Computed values

## Nb₂WSi₃Ge₃ (C2)
WC results
density of states within about 0.4 eV of the Fermi level: 0.326 states/eV per atom

## strontium nickel gallium germanide Sr₂Ni₄GaGe (P2₁/m)
PBEsol results
density of states within about 0.4 eV of the Fermi level: 0.490 states/eV per atom

## La-Zn-In compound LaZnIn (P31m), cadmium substituting for zinc (next to 3 In and 6 La), 1 in 9
r2SCAN results
density of states within about 0.4 eV of the Fermi level: 0.630 states/eV per atom

## Ru-Ir-Ni-Al compound Ru₄IrNiAl₆ (P4mm)
PBEsol results
density of states within about 0.4 eV of the Fermi level: 0.535 states/eV per atom

## Hf-Au-Al compound HfAu₂Al (Fm3̄m), zinc substituting for gold, 1 in 16
vdW-DF2 results
density of states within about 0.4 eV of the Fermi level: 0.385 states/eV per atom

## tantalum iron sulfide Ta₃FeS₆ (P6₃22), cobalt substituting for iron, 1 in 4
r2SCAN results
remark: doubtful: the cell isn't fully relaxed
density of states within about 0.4 eV of the Fermi level: 0.329 states/eV per atom
spin polarisation near the Fermi level: 13.32 %
net spin moment of the cell: 8.258 μB
largest spin moment on one atom: 3.144 μB

## AuSnSb (P3m1), neutral Au vacancy, 27-atom cell
r2SCAN+SOC results
density of states within about 0.4 eV of the Fermi level: 0.499 states/eV per atom

## Hf2ZrNi4Si4 (C2/m), neutral Si vacancy (6-fold site), 33-atom cell
HSE06 results
remark: doubtful: a label or description may not fit the structure that was computed
density of states within about 0.4 eV of the Fermi level: 0.295 states/eV per atom